[DFT (PBE)] tetragonal Fe2CoNi (P4/mmm), (110) face, 4.1 Å thick film: work function Φ = 4.74 eV